Simulation summary

Task: estimate the r2SCAN result for a two-dimensional crystal of ReSTe (remark: doubtful).
Answer: work function 3.82 eV

In the lab, unstrained LaAlO3 (rhombohedral perovskite, R-3c) shows a density of 6.51 g/cm³.
Task: estimate the PBEsol result for LaAlO3 (Imma) (-3% biaxial strain in the (001) plane).
Answer: lattice constant a 5.185 Å, lattice constant b 7.321 Å, lattice constant c 5.468 Å, density 6.845 g/cm³, mean distance to the nearest neighbour 1.989 Å and shortest distance from La to its first shell of neighbours 2.468 Å

Task: estimate the PBEsol result for VCo2NiSi2 (Pmn2_1) (at 2 gigapascals).
Answer: density of states within about 0.4 eV of the Fermi level 0.980 states/eV per atom

Task: estimate the PBEsol result for LuInAl2O6 (Cm).
Answer: density 6.093 g/cm³, mean distance to the nearest neighbour 1.845 Å, lattice constant a 12.86 Å, lattice constant b 3.200 Å, lattice constant c 5.933 Å and β of the conventional cell 100.9 °